Computed values

Formula  Case  Method  Remark  ⁷¹Ga C_Q [MHz]  Quadrupolar asymmetry
amorphous InGaZnO4 (cooled at 3 K/ps)  Ga atom (bonded to 4 O; 3.03 Å from the defect) at an O vacancy holding one H (charge +1; as H on metal; the missing O was bonded to 2 Ga and 1 Zn; nearest metals Ga at 1.8 Å, Ga at 2.0 Å, Zn at 2.7 Å, Zn at 2.9 Å and Zn at 3.2 Å)  r2SCAN  such values missed their lab check; a learned potential made the glass  -19.7  0.43